Calculated properties

r²SCAN+rVV10 predicts that P63mc MoN(11-20) on R3m MoS2(0001) has a shortest interatomic distance across the interface of 2.48 Å and an interfacial dipole shift of -0.712 eV.